r2SCAN + SOC gives holes in the valence band of moissanite-6H (SiC) a thermoelectric power at 900 K and a carrier density of 1e+18 cm⁻³ of 737 μV/K, a thermoelectric power at 900 K and a carrier density of 1e+19 cm⁻³ of 538 μV/K, a thermoelectric power at 900 K and a carrier density of 1e+20 cm⁻³ of 341 μV/K and a thermoelectric power at 900 K and a carrier density of 1e+21 cm⁻³ of 159 μV/K.
r2SCAN + SOC predicts that holes in the valence band of 3R-GaAgO2 (remark: The undoped crystal's own electrons and holes change the coefficient by 10 μV/K or more up to 10¹⁸ per cm³ at 900 K, and the second set's often at heavier doping and lower temperature too. Those values hang on the gap, and on giving electrons and holes the same relaxation time. r2SCAN usually makes a gap too narrow. HSE06 gives these bands a gap of 2.01 eV) has a thermoelectric power at 900 K and a carrier density of 1e+18 cm⁻³ of 641 μV/K, a thermoelectric power at 900 K and a carrier density of 1e+19 cm⁻³ of 622 μV/K, a thermoelectric power at 900 K and a carrier density of 1e+20 cm⁻³ of 426 μV/K and a thermoelectric power at 900 K and a carrier density of 1e+21 cm⁻³ of 230 μV/K.